{"formula": "YCo5", "sg": "P6/mmm, no. 191", "experiment": "density = 7.6 g/cm³ (X-ray density), a = 4.947, c = 3.976 Å (CaCu5 type, powder, 293 K, graphical interpolation, not corrected for refraction, X-ray diffraction)", "xc": "PBE", "crystallographic density D_x [g cm⁻³]": 7.723, "average nearest-neighbor distance ⟨d_NN⟩ [Å]": 2.497, "unit cell dimension a [Å]": 4.913, "c lattice constant [Å]": 3.945, "average of the 18 shortest interatomic distances from the Y site [Å]": 3.046}
{"formula": "Y3Al5N8", "sg": "Cmm2", "xc": "LDA", "crystallographic density D_x [g cm⁻³]": 5.070, "average nearest-neighbor distance ⟨d_NN⟩ [Å]": 2.072, "unit cell dimension a [Å]": 6.092, "unit-cell parameter b [Å]": 8.980, "c lattice constant [Å]": 6.151, "average of the 6 shortest interatomic distances from the Al site [Å]": 2.132}
{"formula": "Mn3Co3Ni2N2", "sg": "P4mm, no. 99", "xc": "PBEsol", "crystallographic density D_x [g cm⁻³]": 7.990, "average nearest-neighbor distance ⟨d_NN⟩ [Å]": 1.986, "unit cell dimension a [Å]": 3.692, "c lattice constant [Å]": 7.425}
{"formula": "NaKGeF6", "sg": "F-43m", "xc": "PBEsol", "crystallographic density D_x [g cm⁻³]": 3.042, "average nearest-neighbor distance ⟨d_NN⟩ [Å]": 1.985, "unit cell dimension a [Å]": 8.159, "average of the 12 shortest interatomic distances from the K site [Å]": 2.893}
{"formula": "CdFeF4", "sg": "P4/mmm, no. 123", "xc": "LDA", "crystallographic density D_x [g cm⁻³]": 6.015, "average nearest-neighbor distance ⟨d_NN⟩ [Å]": 2.186, "unit cell dimension a [Å]": 3.608, "c lattice constant [Å]": 5.180, "average of the 8 shortest interatomic distances from the Fe site [Å]": 2.168}
{"formula": "beta-MgPd3", "sg": "Pm-3m, no. 221", "xc": "PBEsol", "crystallographic density D_x [g cm⁻³]": 9.574, "average nearest-neighbor distance ⟨d_NN⟩ [Å]": 2.762, "unit cell dimension a [Å]": 3.906, "average of the 12 shortest interatomic distances from the Mg site [Å]": 2.762}
{"formula": "GaB2As2P", "sg": "Amm2, no. 38", "xc": "r2SCAN+rVV10", "crystallographic density D_x [g cm⁻³]": 3.768, "average nearest-neighbor distance ⟨d_NN⟩ [Å]": 1.974, "unit cell dimension a [Å]": 7.423, "unit-cell parameter b [Å]": 3.474, "c lattice constant [Å]": 18.60}
{"formula": "Fe7Ni", "sg": "Cmmm, no. 65", "xc": "PBE", "crystallographic density D_x [g cm⁻³]": 8.194, "average nearest-neighbor distance ⟨d_NN⟩ [Å]": 2.450, "unit cell dimension a [Å]": 2.849, "unit-cell parameter b [Å]": 3.997, "c lattice constant [Å]": 16.00, "average of the 8 shortest interatomic distances from the Ni site [Å]": 2.452}
{"formula": "HgP4", "sg": "P21/c, no. 14", "xc": "r²SCAN", "crystallographic density D_x [g cm⁻³]": 4.960, "average nearest-neighbor distance ⟨d_NN⟩ [Å]": 2.244, "unit cell dimension a [Å]": 5.507, "unit-cell parameter b [Å]": 5.257, "c lattice constant [Å]": 7.834, "conventional unit cell angle β [degrees]": 106.7}
{"formula": "cubic molybdenum monocarbide", "sg": "Fm-3m, no. 225", "experiment": "density = 9.15 g/cm³ (fcc), a = 4.281 Å (fcc)", "xc": "PBE", "crystallographic density D_x [g cm⁻³]": 8.597, "average nearest-neighbor distance ⟨d_NN⟩ [Å]": 2.185, "unit cell dimension a [Å]": 4.369, "average of the 6 shortest interatomic distances from the Mo site [Å]": 2.185}
{"formula": "AlBNSb", "sg": "P3m1", "xc": "rVV10", "crystallographic density D_x [g cm⁻³]": 4.492, "average nearest-neighbor distance ⟨d_NN⟩ [Å]": 2.029, "unit cell dimension a [Å]": 3.191, "c lattice constant [Å]": 14.55, "average of the 3 shortest interatomic distances from the Sb site [Å]": 2.562}
{"formula": "LiBH8O7", "sg": "P-1, no. 2", "xc": "PBE+D3(BJ)", "crystallographic density D_x [g cm⁻³]": 1.779, "average nearest-neighbor distance ⟨d_NN⟩ [Å]": 1.139, "unit cell dimension a [Å]": 6.346, "unit-cell parameter b [Å]": 6.811, "c lattice constant [Å]": 7.079, "Li-site bond distance averaged over the first neighbor shell [Å]": 2.258}
{"formula": "cubic Ba2BiTaO6", "sg": "Fm-3m", "case": "+1% uniaxial strain along [001]", "xc": "PBE", "crystallographic density D_x [g cm⁻³]": 7.685, "average nearest-neighbor distance ⟨d_NN⟩ [Å]": 2.250, "shortest O–X distance (X in the first shell) [Å]": 2.000, "longest O–X distance (X = first-shell neighbor) [Å]": 2.016, "mean strain normal to the load axis [%]": -0.207}
{"formula": "In3GaP4", "sg": "I-43m, no. 217", "xc": "PBEsol", "crystallographic density D_x [g cm⁻³]": 5.785, "average nearest-neighbor distance ⟨d_NN⟩ [Å]": 2.532, "unit cell dimension a [Å]": 6.760, "average of the 2 shortest interatomic distances from the P site [Å]": 2.584}
{"formula": "Ti2N2O", "sg": "Cmcm", "case": "at 4 GPa", "xc": "PBEsol", "crystallographic density D_x [g cm⁻³]": 3.585, "average nearest-neighbor distance ⟨d_NN⟩ [Å]": 1.860, "average of the 4 shortest interatomic distances from the Ti site [Å]": 1.931}
{"formula": "gallium arsenide", "sg": "P63/mmc, no. 194", "experiment": "GaAs (F-43m): density = 5.31 g/cm³ (crystalline)", "xc": "PBE", "crystallographic density D_x [g cm⁻³]": 6.046, "average nearest-neighbor distance ⟨d_NN⟩ [Å]": 2.709, "unit cell dimension a [Å]": 3.774, "c lattice constant [Å]": 6.441, "minimum pair distance r_min around Ga sites [Å]": 2.709}